At the rev-vdW-DF2 level, the surface reaction cyclo[CCCHCHCHCH](ads) → cyclo[CCCCHCHCH](ads) + H(ads) on Mo(321) (remark: not checked against measurements) shows a reaction energy E_rxn, non-interacting separate adsorbates of -0.09 eV.
At the rev-vdW-DF2 level, the reaction C2H4* → CH2CH* + H* on Ru(0001) precovered with 9.8 CH per nm² (1.02 nm² cell) (remark: not checked against measurements) shows a reaction energy E_rxn, non-interacting separate adsorbates of -0.28 eV.
At the rev-vdW-DF2//r2SCAN+rVV10 level, the reaction [CHO2]* + Mo(CO)6 → [CHO2]Mo(CO)5* + CO at a full inhibitor layer of HCOOH (bound by HCOOH + OH* → CHO2* + H2O; 4.1 per nm²), less one molecule per cell, on a-SiO₂ with an OH site density of 4.1 sites/nm² (1.45 nm² cell) (remark: not checked against measurements; one patch of a glass that a learned potential made; the slab has a lower form) shows a ΔE_rxn (separated reactants → adsorbed products) of 0.30 eV and a reaction energy including product desorption, relative to the separated reactants of 0.44 eV.